Computed values

Q: What does r2SCAN+rVV10 give for Ag1 Br6 Rb2 Rh1 in P-3m1?
A: The formation energy is -1.11 eV per atom.

Task: estimate the Meep, on r2SCAN result for Y4ScMg3 in P4/mmm.
Answer: contrast of the mask's dense lines 93.2 % and mask's difference in best focus between two pitches 12.1 nm

Q: What does r2SCAN, from the Fermi surface give for Sb3 Se1 Y4 in Cmmm?
A: The mean plasma frequency is 3.57 eV.

Q: What does hybrid DFT (HSE06) give for As2 O1 Se2 in P-1?
A: The theoretical band gap is 1.62 eV.

Task: estimate the DFT (r2SCAN) result for Hf2 N4 Zr1 in Pnma.
Answer: density 10.29 g/cm³, energy above competing phases 56 meV/atom and cohesive energy 7.17 eV/atom

Q: What does DFT (r2SCAN) give for Br2 Os1 Th2 in R-3m?
A: The width of the hyperbolic range of photon energy is 0.04 eV, the chroma C* is 7, the lightness L* is 65, the redness a* is -6, the yellowness b* is 3 and the least plasma energy over polarisations is 0.17 eV.

Task: estimate the DFT (r2SCAN) result for Hf2Nb2C3 in C2/m.
Answer: bulk modulus 218 GPa

Q: What does r2SCAN+U give for chromium antimonate in Cmmm (remark: without scattering by spins)?
A: The lattice thermal conductivity along a at 300 K by the Boltzmann equation in r2SCAN+U is 45.75 W/(m K), the lattice thermal conductivity along b at 300 K by the Boltzmann equation in r2SCAN+U is 34.80 W/(m K), the lattice thermal conductivity along c at 300 K by the Boltzmann equation in r2SCAN+U is 75.59 W/(m K), the lattice thermal conductivity in its best direction at 300 K by the Boltzmann equation in r2SCAN+U is 75.59 W/(m K) and the mean lattice thermal conductivity with one isotope of each element at 300 K by the Boltzmann equation in r2SCAN+U is 52.81 W/(m K).

Q: What does DFT (r2SCAN) give for Cd4TeSe3 in P-43m?
A: The electronic permittivity by r2SCAN is 6.86.

Q: What does phonons at Γ and the response to a field (r2SCAN) give for Mg2 N3 Nb1 in C2/c?
A: The static permittivity, as AMSET was given it is 32.6 and the polar phonon's effective energy is 70 meV.

Q: What does DFT (r2SCAN) give for Ag4Hg in I4/m?
A: The volume is 18.1 Å³ per atom.

Q: What does r2SCAN+U give for Ga1 Mg1 O12 P3 Ti1 in R3c?
A: The mean linear thermal expansion at 300 K in the full quasi-harmonic approximation by r2SCAN+U is 3.4 10⁻⁶/K, the share of the positive part of the expansion at 300 K that modes with a negative Grüneisen parameter cancel, by r2SCAN+U is 30 %, the lowest thermal expansion in any direction at 300 K by r2SCAN+U is 0.5 10⁻⁶/K and the highest thermal expansion in any direction at 300 K by r2SCAN+U is 9.0 10⁻⁶/K.

Task: estimate the r2SCAN+rVV10 result for Ba2 N5 W2 in C2/m.
Answer: bulk modulus 109 GPa

Q: What does Boltzmann equation in the hybrid HSE06 give for Ba1 F6 Ni2 in Pnma (temperature: 300, grain: 50) (remark: without scattering by spins)?
A: The mean lattice thermal conductivity at 300 K by the Boltzmann equation in HSE06 is 2.48 W/(m K), the lattice thermal conductivity in its worst direction at 300 K by the Boltzmann equation in HSE06 is 2.20 W/(m K), the ratio of the best direction's lattice thermal conductivity to the worst's at 300 K by the Boltzmann equation in HSE06 is 1.30 and the mean lattice thermal conductivity in HSE06 at 300 K in grains of 50 nm is 1.7 W/(m K).

Task: estimate the HSE06+D3 result for Cu1 Ga1 Te4 Zn2 in I-42m.
Answer: theoretical least direct gap 1.91 eV, density 5.98 g/cm³ and energy above competing phases 4 meV/atom

Task: estimate the DFT (r2SCAN) result for AuGeTe in Pmn21.
Answer: least plasma energy over polarisations 1.66 eV, ratio of the second-greatest to the greatest of the three principal plasma energies 0.74, share of sunlight that a flat surface absorbs 50 %, transmittance of daylight through a film 10 nm thick 18 %, plasmonic quality −ε1/ε2 at 633 nm 0.00 and reflectance at 633 nm 51 %